{"compound": "Mg2Au3Sb", "space_group": "P-3m1", "method": "LDA", "theoretical Eg [eV]": 0.0}